Computed values

| crystal | system | theory | remark | result |
|---|---|---|---|---|
| Br-transfer step from adsorbed CH₃Br to the Mo(321) surface, CH₃Br* → CH₃* + Br* | - | r²SCAN+rVV10//rev-vdW-DF2 | not checked against measurements | reaction energy (each species adsorbed separately) -2.93 eV |
| H-transfer step from adsorbed HN(CH₃)₂ to the Ru(0001) surface, HN(CH₃)₂* → CH₃NHCH₂* + H* | - | optB88-vdW//rev-vdW-DF2 | not checked against measurements | reaction energy (each species adsorbed separately) -0.18 eV |
| (101)-oriented α-cristobalite SiO₂ with 4.9 single surface silanol groups per square nanometer | etch step (*O)2TiF2 + HCl(g) → (*O)TiClF2 + *OH (HCl breaking the Ti-O back bond; once the site has reacted with 1 HF; Ti in place of the reacting Si atom; the site also has a dative bond to *OH), 1.63 nm² cell | HSE06-D3(BJ)//r²SCAN+rVV10 | not checked against measurements; other bonds change too | reaction energy (from the separated reactants to the product, at the best site found) -0.24 eV |